a free-standing (111) film of 5 cation layers cut from polar orthorhombic (Pca21) ZrO2 (polar axis c, with 1 H2O taken up on each face and 1 × (H⁺ taken off on the positive face and H⁺ added on the negative face) per 46 Å² cell) was studied in one-shot HSE06 on r2SCAN+rVV10 orbitals and geometries (remark: not checked against measurements), where its specific surface energy (mean of both faces, relative to the crystal and free H2O at 0 K) equals 0.7 J/m^2, its formation energy relative to monoclinic P21/c bulk and gas-phase H₂O at 0 K equals 268.7 meV per cation, its bulk energy difference ΔE, parent phase minus monoclinic (P21/c) phase equals 62.4 meV per cation and its ΔE per cell for H₂O uptake by the bare film (ΔE < 0 is favorable) equals -2.988 eV. diffusion of the Mo vacancy along the coincidence interface of tetragonal MoSi2(110) with bcc Ta(110) (surface cell ratio 3:7, misorientation 24.7°, Ta strain ε1 = 1.4%, ε2 = -3.1%) was studied in PBEsol (remark: the same calculation in r2SCAN missed its lab check; an idealized interface), where its energy of the defect at the boundary minus that of the same defect in bulk MoSi₂ equals -1.03 eV. an isolated C atom on unsupported monolayer WS₂ (1H phase) with one upper-surface S vacancy was studied in rev-vdW-DF2 on r2SCAN+rVV10 geometries (remark: r2SCAN+rVV10 missed the one such barrier measured; bonds of the sheet break open; partly strain, at r2SCAN+rVV10's lattice constant), where its energy of the membrane-crossing transition state relative to the separated atom and sheet equals -2.10 eV. Within a collision-limit estimate on r2SCAN-D4//PBE0-D3(BJ) with Lindemann falloff, the gas-phase reaction Ru(acac)3 → Ru(acac)2 + acac (acac: acetylacetonate) (remark: not checked against measurements) is found to have a common logarithm of an upper bound to k in s⁻¹ at 300 °C, N₂ bath gas at 100 Pa of -8.1. The ligand transfer F* + BCl3 → Cl* + BFCl2, which hands Cl to a top Al atom (originally bonded to 3 O and 3 F) on surface-fluorinated α-Al₂O₃(0001), 15.3 F nm⁻² (cell area 1.37 nm²) was studied in ωB97M-V//r2SCAN+rVV10 (remark: not checked against measurements; a surface atom is also pulled from its site), where its energy change from the separated reactants to the products as adsorbed, desorption not included equals 1.66 eV. Within PBEsol ΔSCF on r2SCAN+rVV10 geometries, a Zr atom (bonded to 4 F) of gaseous zirconium tetrafluoride (ZrF4) (isolated-molecule calculation) (remark: its lab check passed, but lacked some of these elements; less sure for a transition metal in a compound) is found to have a Zr 3d5/2 BE shift from Zr with 4 bonded Cl neighbors in ZrCl₄ vapor of 1.35 eV. One impact of a neutral 25 eV H atom on pristine Ru(0001) (0° off normal, aimed 0.1 Å from the uppermost Ru, initial line of flight 0.10 Å from top Ru and 1.48 Å from Ru at depth 2.0 Å, T_sub = 0 K, at the time step with the largest force on the projectile) was studied in PBEsol on r2SCAN geometries (remark: not checked against measurements; the pseudopotentials make the closest collision's repulsion too high; one trajectory, not a mean; leaves out the loss to the electrons, which may be larger), where its potential energy V (zero for the slab at rest with the projectile far away) equals 24.74 eV. Within LDA, Ta/N co-substituted TiO₂ (α-PbO₂ type, 8 f.u., 1 Ta replacing Ti and 1 N replacing O) (minimum-energy configuration among those examined, at zero applied stress) (remark: the same calculation in r2SCAN+rVV10 missed its lab check; these methods wrongly put other TiO2 phases below rutile; the α-PbO2-type cell's phonons weren't tested) is found to have an energy relative to rutile of -28.5 meV per formula unit.